Calculated properties

Li$_{5}$CdCu$_{4}$ (Cmmm, orthorhombic) by LDA → cell volume per atom 13.0 Å³/atom
NbCu$_{2}$ (I4/mmm, tetragonal) by PET-OMat-S (machine-learned potential) → cell volume per atom 14.0 Å³/atom
delafossite PdCoO$_{2}$ (R-3m, rhombohedral), +2.4% biaxial strain in the (0001) plane by PET-MAD-S 1.6 (machine-learned potential) → frequency of the lowest Γ-point optical mode (negative values denote imaginary frequencies) 153.1 cm-1
LuMgNO (P4/mmm, tetragonal), +2% biaxial strain in the (110) plane by HSE06 → computed band gap 2.09 eV
Mg$_{2}$CdZnO$_{4}$ (P-4m2, tetragonal) by PBEsol (remark: without LO-TO splitting) → maximum zone-center phonon frequency (no LO-TO splitting) 604 cm-1
Ta2WMo (P4/mmm) by PET-OMAD-S (machine-learned potential) → frequency of the lowest Γ-point optical mode (negative values denote imaginary frequencies) 102.6 cm-1
V$_{4}$CrNi (P4/mmm, tetragonal) by HSE06 (remark: without LO-TO splitting) → maximum zone-center phonon frequency (no LO-TO splitting) 332 cm-1
Fr$_{4}$BiAsSb$_{4}$ (Fmm2, orthorhombic) by PBEsol → cell volume per atom 48.0 Å³/atom